amorphous silicon oxycarbide with 9% C and no H (modelled as Si42C10O64), reaction Si-O + HF → Si-F + H-O of one molecule with one Si-O bond, at one 1.61 Å bond picked as typical, with the attacked Si bonded to 4 O, and the leaving O to 2 Si at an angle of 122° to the bond; r2SCAN+rVV10 (remark: this method missed its lab check on reaction energies; the glass is a bond-switching model; the attacked bond doesn't fully break); energy change on reaction, starting from the free gas and the gas-free glass (negative when favoured) 0.06 eV
acetylacetonate detachment step Al(C5H7O2)Cl* → AlCl* + C5H7O2* on CoAl(110) (Al/Co-terminated), acac: acetylacetonate; r2SCAN+rVV10//rev-vdW-DF2 (remark: this method puts whole depositions too far uphill; the program warned about an electronic state; the slab's lower magnetic state isn't used); ΔEr (each adsorbed species calculated separately) 0.40 eV
SiI4_ads → SiI3_ads + I_ads on silicon-terminated NiSi2(111); RPBE//rev-vdW-DF2 (remark: not checked against measurements; an adsorbate has partly split); ΔEr (each adsorbed species calculated separately) -1.25 eV
bare Cu(111) surface, reaction Hf(NMe2)4 → Hf(NMe2)3* + NMe2* (Hf(NMe2)4 = tetrakis(dimethylamido)hafnium) at a full inhibitor layer of 3-hexyne (bound by hexyne → C6H9* + ½ H2; 2.7 per nm²), less one molecule per cell,, 1.48 nm² cell; r2SCAN+rVV10 (remark: not checked against measurements; the inhibitors move aside, over an unknown barrier); energy change of reaction from isolated reactants to adsorbed products 0.18 eV
scission of chemisorbed RuH2(PF3)2 into adsorbed RuH2(PF3) and adsorbed PF3 on CsCl-type RuSi(110) with Ru/Si termination; optB88-vdW//rev-vdW-DF2 (remark: this method puts whole depositions too far uphill); ΔEr (each adsorbed species calculated separately) 0.02 eV
the reaction RuO(OH)* → RuO2* + H* on Ru(10-11); rev-vdW-DF2 (remark: this method puts whole depositions too far uphill); ΔEr (each adsorbed species calculated separately) -0.35 eV
otherwise clean Si(001)-(2×1) with one subsurface Ge atom directly below the reaction site, reaction Cl* + H* → HCl(g) (recombinative desorption) at the two atoms of one dimer (Si-Cl and Si-H), 2.36 nm² cell; rev-vdW-DF2//r2SCAN+rVV10 (remark: not checked against measurements); net reaction energy to the desorbed, separated products 2.65 eV; reaction energy with products still adsorbed 2.58 eV; desorption energy E_des (gaseous product) 0.07 eV
reaction star-C4* → CCC* + C* on Al/Sc-terminated Al3Sc(111), star-C4: three bare carbon atoms around a fourth; optB88-vdW//rev-vdW-DF2 (remark: not checked against measurements; an adsorbed atom has sunk below the surface); ΔEr (each adsorbed species calculated separately) -0.59 eV
monoclinic ZrO2(-111), hydroxylated (4.5 bridging OH per nm²), reaction Zr(NMe2)4 → Zr(NMe2)3* + NMe2* (Zr(NMe2)4 = tetrakis(dimethylamido)zirconium) at a full inhibitor layer of (dimethylamino)trimethylsilane (bound by SiMe3(NMe2) + H* → SiC3H9* + C2H7N; 3.0 per nm²), less one molecule per cell,, 1.33 nm² cell; HSE06-D3(BJ)//r2SCAN+rVV10 (remark: not checked against measurements; other bonds change too); energy change of reaction from isolated reactants to adsorbed products -1.79 eV
Ta(NH2)Cl3* dissociation to Ta(NH)Cl3* + H* over ε-TaN(10-11) with N termination; rev-vdW-DF2 (remark: this method puts whole depositions too far uphill); ΔEr (each adsorbed species calculated separately) -1.05 eV
H-elimination step cyclo[CH2CH2CH2CH2CH2]* → cyclo[CH2CH2CH2CH2CH]* + H* on a HfN(100) slab with Hf/N termination; rev-vdW-DF2 (remark: not checked against measurements; the program warned about an electronic state); ΔEr (each adsorbed species calculated separately) -0.20 eV
reaction MoCpN(CO)* → MoCpN* + CO* on Mo(110); RPBE//rev-vdW-DF2 (remark: this method puts whole depositions too far uphill); ΔEr (each adsorbed species calculated separately) 0.97 eV